| Formula | Symmetry | Case | Method | Remark | Result | measured |
|---|---|---|---|---|---|---|
| Ga5As4Sb | Cm | +1.5% uniaxial strain along [010] | PBEsol | - | atomic volume 23.9 Å^3/atom | - |
| tetragonal Ag2CuGa | P4/mmm | pressure: 16 GPa | PBEsol | doubtful | lattice constant c 3.717 Å | - |
| Mg6SSe4Te | P3m1 | - | PBEsol | - | atomic volume 26.6 Å^3/atom | - |
| monoclinic CrMoN3F3 | Cm | - | PBEsol | - | crystal density 3.612 g cm⁻³; ⟨dNN⟩ 1.760 Å; cell parameter a 7.502 Å; b-axis length 7.718 Å; lattice constant c 3.924 Å; lattice angle β of the conventional cell 91.90 deg | - |
| cubic MnRh2O4 | Fd-3m | +2.4% isotropic strain within the (001) plane | PBEsol | - | crystal density 6.816 g cm⁻³; ⟨dNN⟩ 2.039 Å; min. Rh–1NN distance 2.042 Å; longest center-to-vertex distance in the Rh coordination polyhedron 2.058 Å; out-of-plane strain normal to (001) -3.104 % | - |
| In2GaAlO6 | P-6m2 | on the lattice of Sc2GaAlO6 | PBE | doubtful | hole effective mass (harmonic mean over directions) 1.681 m_0 | - |
| tetragonal VSiC2 | P-4m2 | - | rVV10 | doubtful | spin polarisation in the vicinity of the Fermi level 21.47 % | - |
| trigonal Ag2Co7Sn2Bi | P3m1 | - | SevenNet-0 (machine-learned potential) | - | atomic volume 14.6 Å^3/atom | - |
| Hf2ZrTiO8 | I-42m | - | SevenNet-l3i5+D3(BJ) (machine-learned potential) | - | E_f -3.40 eV/atom | - |
| orthorhombic RuRh2Ni3Al6 | Pmm2 | - | SevenNet-0 (machine-learned potential) | without LO-TO splitting | highest-frequency Γ mode without LO–TO splitting 376 1/cm | - |
| cubic MnCoNi4O8 | F-43m | - | r2SCAN | - | largest local magnetic moment (spin contribution) 3.760 μB | - |
| zinc-blende GaP | F-43m | uniaxially strained by -1% along [110] | LDA | - | electron effective mass 0.30 m_0 | unstrained GaP (zincblende, F-43m): electron mass = 0.35 m_e |
| MoSTe | - | 2D form, in-plane εxx = εyy = +1% | r2SCAN | doubtful | E_vac − E_VBM 4.49 eV | - |
| M-type LuTaO4 | - | -0.5% isotropic strain within the (010) plane | CHGNet 0.3.0 (machine-learned potential) | - | energy difference ΔE with respect to the unstrained lattice 0.594 meV per atom; ⟨σ∥⟩ (tension positive) -1.615 GPa | - |
| MoSe2 | - | 2D form, uniaxially strained in-plane by +2%, normal to a shortest lattice vector, remaining dimensions unchanged | PBEsol | - | electron affinity 3.94 eV | - |
| rhombohedral SrSc2SnO6 | R32 | - | PBE | - | atomic volume 13.3 Å^3/atom | - |